First-principles data

compound & system & theory & remark & result \\
\hline
tetragonal (P4mm) BaTiO$_3$(001) sandwiched between SrO-terminated SrRuO$_3$(001) electrodes under short-circuit conditions & 17 cation planes thick, ending in TiO2, cubic perovskite SrRuO3 strained to fit the film, abrupt single-domain model, with Zr in place of all the outermost cations at its top interface, polarized away from the top interface, planes counted from the interface that the polarization points away from & r2SCAN+rVV10 & not checked against measurements & layer-resolved density of states at E$_F$ for cation layer 13 0.00033 per eV per cation; layer-resolved density of states at E$_F$ for cation layer 14 3.1e-05 per eV per cation; layer-resolved density of states at E$_F$ for cation layer 15 0.0047 per eV per cation; layer-resolved density of states at E$_F$ for cation layer 16 0.0012 per eV per cation; layer-resolved density of states at E$_F$ for cation layer 17 0.071 per eV per cation \\
a shorted capacitor of tetragonal (P4mm) PbTiO3 (001) between RuO2-ended SrRuO3(001) electrodes & 17 cation planes thick, ending in PbO, cubic perovskite SrRuO3 strained to fit the film, abrupt single-domain model, with Ba in place of all the outermost cations at its top interface, polarized away from the top interface, planes counted from the interface that the polarization points away from & r2SCAN+rVV10 & not checked against measurements & layer-resolved density of states at E$_F$ for cation layer 13 5e-05 per eV per cation; layer-resolved density of states at E$_F$ for cation layer 14 0.0013 per eV per cation; layer-resolved density of states at E$_F$ for cation layer 15 0.0028 per eV per cation; layer-resolved density of states at E$_F$ for cation layer 16 0.022 per eV per cation; layer-resolved density of states at E$_F$ for cation layer 17 0.10 per eV per cation \\
a shorted capacitor of tetragonal (P4mm) BaTiO3 (001) between Ir-ended IrAl(001) electrodes & 16 cation planes thick, ending in TiO2 below and BaO above, CsCl-type IrAl strained to fit the film, abrupt single-domain model, polarized toward the top interface, planes counted from the interface that the polarization points away from & r2SCAN+rVV10 & not checked against measurements; the electrode is strained by up to 6.2% & layer-resolved density of states at E$_F$ for cation layer 13 0.00083 per eV per cation; layer-resolved density of states at E$_F$ for cation layer 14 0.00042 per eV per cation; layer-resolved density of states at E$_F$ for cation layer 15 0.014 per eV per cation; layer-resolved density of states at E$_F$ for cation layer 16 0.054 per eV per cation \\
shorted TiC/BaTiO$_3$/TiC ferroelectric capacitor (tetragonal P4mm film, all layers (001)-oriented) & 16 cation planes thick, ending in TiO2 below and BaO above, rock-salt TiC strained to fit the film, abrupt single-domain model, polarized toward the top interface, planes counted from the interface that the polarization points away from & r2SCAN+rVV10 & not checked against measurements; the electrode is strained by up to 8.2% & layer-resolved density of states at E$_F$ for cation layer 13 0.00017 per eV per cation; layer-resolved density of states at E$_F$ for cation layer 14 2.9e-05 per eV per cation; layer-resolved density of states at E$_F$ for cation layer 15 0.0022 per eV per cation; layer-resolved density of states at E$_F$ for cation layer 16 0.0039 per eV per cation \\
T-phase (P4mm) PbTiO$_3$ (001) layer between two grounded Pt (001) contacts & 17 cation planes thick, ending in TiO2, at -1% biaxial strain, fcc Pt strained to fit the film, abrupt single-domain model, planes counted from the interface that the polarization points away from & r2SCAN+rVV10 & not checked against measurements & layer-resolved density of states at E$_F$ for cation layer 13 0.00030 per eV per cation; layer-resolved density of states at E$_F$ for cation layer 14 0.00062 per eV per cation; layer-resolved density of states at E$_F$ for cation layer 15 0.016 per eV per cation; layer-resolved density of states at E$_F$ for cation layer 16 0.035 per eV per cation; layer-resolved density of states at E$_F$ for cation layer 17 0.28 per eV per cation \\
T-phase (P4mm) BaTiO$_3$ (001) layer between two grounded Cr (001) contacts & 17 cation planes thick, ending in BaO, bcc Cr strained to fit the film, abrupt single-domain model, polarity named as it started, planes counted from the interface that the polarization points away from & r2SCAN+rVV10 & not checked against measurements; the film lost most of its polarization as it relaxed & layer-resolved density of states at E$_F$ for cation layer 13 0.012 per eV per cation; layer-resolved density of states at E$_F$ for cation layer 14 0.80 per eV per cation; layer-resolved density of states at E$_F$ for cation layer 15 0.0075 per eV per cation; layer-resolved density of states at E$_F$ for cation layer 16 0.41 per eV per cation; layer-resolved density of states at E$_F$ for cation layer 17 0.050 per eV per cation \\